With OFR2, we obtain for a (11-20) slab of MgS3Te2Zn4 (R3m) (4.0 Å film) (remark: doubtful: it includes the strain energy of another functional's geometry) a surface energy of 0.25 J/m².
With HSE06, we obtain for the (10-11) surface of AlB2-type VB2 (P6/mmm) (15.6 Å film) (remark: doubtful: it includes the strain energy of another functional's geometry) a surface energy of 2.22 J/m².
With SG4, we obtain for a (10-10) slab of Pt2Si3 (P6_3/mmc) (10.1 Å film) (remark: doubtful: it includes the strain energy of another functional's geometry) a surface energy of 2.07 J/m².
Calculations on a (001) slab of Cl6In2Zr (C2/m) (11.5 Å film) with PBEsol yield a surface energy of 0.02 J/m².
With r²SCAN+rVV10, we obtain for the (001) surface of B20 NiSi (P213) (4.5 Å film) (remark: doubtful: it includes the strain energy of another functional's geometry) a surface energy of 1.29 J/m².
With LDA, we obtain for a (100) slab of GeTeU (I4/mmm) (4.1 Å film) (remark: doubtful: it includes the strain energy of another functional's geometry) a surface energy of 1.20 J/m².
Calculations on a (100) slab of As5GaIn4 (I-4m2) (6.4 Å film) with PBEsol yield a surface energy of 0.60 J/m².
Calculations on a (101) slab of Ag2BeI4 (I-42m) (5.6 Å film) with r²SCAN yield a surface energy of 0.10 J/m².
With PBEsol, we obtain for a (11-20) slab of S2SeY4 (R-3m) (5.8 Å film) a surface energy of 1.12 J/m².
Calculations on the (110) surface of CaMoO4 (I41/amd) (7.8 Å film) with HSE06 yield a surface energy of 0.49 J/m².
With r²SCAN, we obtain for a (110) slab of Al5Ni (P4/mmm) (3.9 Å film) a surface energy of 1.34 J/m².
Calculations on a (110) slab of AlNbNiRu (F-43m) (4.3 Å film) with SG4 yield a surface energy of 2.24 J/m².
Calculations on the (111) surface of PuGe3 (Pm-3m) (7.2 Å film) with PBEsol+D3(BJ) (remark: not the ground state; doubtful: it includes the strain energy of another functional's geometry) yield a surface energy of 1.75 J/m².
With r²SCAN, we obtain for the (10-10) surface of La4Au2Ag3 (P-3m1) (8.8 Å film) a surface energy of 0.93 J/m².
Calculations on a (10-10) slab of Al6FeSi2 (P-62m) (17.3 Å film) with r²SCAN yield a surface energy of 0.83 J/m².
With r²SCAN+D3(BJ), we obtain for a (010) slab of Mg5SSe4 (Immm) (5.4 Å film) (remark: doubtful: it includes the strain energy of another functional's geometry) a surface energy of 0.53 J/m².
With HSE06, we obtain for a (010) slab of Sb4Se3Te3 (Immm) (6.0 Å film) (remark: doubtful: it includes the strain energy of another functional's geometry) a surface energy of 0.09 J/m².
Calculations on a (100) slab of Ru2Si2U (I4/mmm) (8.2 Å film) with LDA (remark: not the ground state; doubtful: it includes the strain energy of another functional's geometry) yield a surface energy of 2.56 J/m².
With MACE-MPA-0 (machine-learned potential), we obtain for a (010) slab of BiBrO2Sr (P2_1/m) (4.2 Å film) a surface energy of 0.42 J/m².
Calculations on a (100) slab of GeNi3 (I4/mmm) (5.4 Å film) with r²SCAN yield a surface energy of 2.04 J/m².
Calculations on a (10-10) slab of B2Fe (P6_3/mmc) (9.6 Å film) with AM05 (remark: doubtful: it includes the strain energy of another functional's geometry) yield a surface energy of 2.87 J/m².
Calculations on a (11-20) slab of AlBa2Pd6Sb (R-3m) (10.3 Å film) with PBEsol (remark: doubtful: the cell's symmetry or starting geometry may have kept it from a lower structure) yield a surface energy of 0.92 J/m².
Calculations on a (11-20) slab of CaRhSb2 (R3m) (4.3 Å film) with PET-OMat-S (machine-learned potential) yield a surface energy of 0.65 J/m².
With MACE-MPA-0 (machine-learned potential), we obtain for the (100) surface of BaRhGe3 (I4mm) (11.3 Å film) a surface energy of 0.66 J/m².